Computed values

The reaction La* + TaCl5(g) → [1 Ta in La's place, with 2 Cl adsorbed]* + LaCl3(g) at a top La atom (originally bonded to 6 O) on bare hexagonal La2O3(0001) (1.20 nm² cell) was studied in ωB97M-V//r2SCAN+rVV10 (remark: not checked against measurements), where its ΔE of the conversion reaction equals -3.51 eV.
Within RPBE//r2SCAN+rVV10, the reaction Sn* + TaF5(g) → [1 Ta in Sn's place, with 1 F adsorbed]* + SnF4(g) at a top Sn atom (originally bonded to 5 O) on bare rutile SnO2(110) (1.29 nm² cell) (remark: not checked against measurements; sensitive to the slab's thickness) is found to have a ΔE of the conversion reaction of 1.17 eV.